## cubic VTc(110)/orthorhombic BiF₃(100) Schottky contact, coincidence cell 2
r²SCAN+rVV10 with HSE06 band edges results
remark: this method failed a lab check: a barrier's change between two metals on one substrate
hole injection barrier: 4.18 eV

## Bi₂Te₃ monolayer on a Ti(101̄0) electrode
r²SCAN+rVV10 with HSE06 band edges results
remark: the sheet didn't stay whole; this method failed a lab check: a barrier's change between two contacts, against spectra
hole injection barrier: 1.22 eV

## cubic Al(111)/rhombohedral TlBiS₂(0001) Schottky contact
r²SCAN+rVV10 with HSE06 band edges results
remark: this method failed a lab check: a barrier's change between two metals on one substrate
hole injection barrier: 0.489 eV

## interface between Sr₃Au and a-HfO₂
r²SCAN with HSE06 band edges results
remark: a learned potential made the glass; doubtful
hole injection barrier: 4.61 eV